Calculated properties

OH-terminated amorphous HfO$_2$ (6.7 OH nm⁻²), tetrakis(dimethylamido)hafnium adsorbed on a full inhibitor layer of phenylphosphonic acid (bound by PhPO3H2 + OH* → PC6H5O3* + H* + H2O; 3.3 per nm²), 1.19 nm² cell by transition-state theory on r2SCAN+rVV10 (remark: not checked against measurements; one patch of a glass that a learned potential made; with estimated vibrations) => Arrhenius activation energy of molecular desorption (250 °C) 0.90 eV, log10 of the prefactor of molecular desorption in s⁻¹ (250 °C) 19.1, log10 of the rate constant of molecular desorption in s⁻¹ (150 °C) 8.3, log10 of the rate constant of molecular desorption in s⁻¹ (250 °C) 10.4, log10 of the rate constant of molecular desorption in s⁻¹ (350 °C) 11.8